ZrTiSe₄ (space group P2/m), -1.5% (100) biaxial strain | MVS | N(E) within ~0.2 eV of EF: 0.079 states/eV per atom
Os₂B₃ (space group P6₃/mmc) | DFT-HSE06 | N(E) within ~0.2 eV of EF: 0.123 states/eV per atom
Ca₂RhCuGa (space group Imm2), under 2 GPa pressure | DFT (LDA) | N(E) within ~0.2 eV of EF: 0.518 states/eV per atom
Nb₂PbC (space group P6₃/mmc), keeping the Nb₂GaC lattice | DFT-PBEsol | N(E) within ~0.2 eV of EF: 0.401 states/eV per atom